Calculated properties

PBEsol on HSE06 geometries predicts that the Sn-O pair (Sn_In–O_i) in bixbyite diindium trioxide (charge 0, spin 1/2, on the In site with 6 O at a mean 2.19 Å, about C1 symmetry, nucleus: In with 6 O at 2.09 to 2.21 Å, 3.84 Å from the atom with the most spin) (remark: this charge is never the stable one) has an e²Qq/h of ¹¹⁵In of 142 MHz and a ∫(ρ↑ − ρ↓) dV over the atom's Voronoi cell of 0.003 electrons.

DD-PBE0 on HSE06 geometries predicts that Fe on Ga's site next to In on Ga's site in wurtzite GaN (P63mc) (charge +1, spin 2, about Cs symmetry, nucleus: In with 4 N at 2.09 to 2.16 Å, part of the defect, 3.2 Å from the atom with the most spin) has an e²Qq/h of ¹¹⁵In of 146 MHz and a ∫(ρ↑ − ρ↓) dV over the atom's Voronoi cell of 0.004 electrons.

r2SCAN on HSE06 geometries gives the In-Ti pair (In_Hf–Ti_Hf) in monoclinic hafnium(IV) oxide (charge 0, spin 1/2, about C1 symmetry, nucleus: In with 7 O at 2.10 to 2.40 Å, part of the defect, 2.34 Å from the atom with the most spin) (remark: a lower, rearranged state exists) an e²Qq/h of ¹¹⁵In of 120 MHz and a ∫(ρ↑ − ρ↓) dV over the atom's Voronoi cell of -0.003 electrons.

r2SCAN on HSE06 geometries predicts that the Li-W pair (Li_Zn–W_In) in indium gallium zinc oxide (InGaZnO4) (P2/m) (Ga and Zn ordered in rows, charge +1, spin 1/2, on the In site with 6 O at a mean 2.19 Å, about C1 symmetry, nucleus: In with 6 O at 2.13 to 2.29 Å, 3.34 Å from the atom with the most spin) (remark: sensitive to the k-mesh) has an e²Qq/h of ¹¹⁵In of 164 MHz and a ∫(ρ↑ − ρ↓) dV over the atom's Voronoi cell of 0.020 electrons.